DFT results

formula  symmetry  method  remark  hole mass (harmonic mean over directions) [m_e]
Ca2SbTaO6  I4/m  r2SCAN+D3(BJ)  -  0.369
Zn2Mg3S3Se2  #8  PBEsol  doubtful  0.730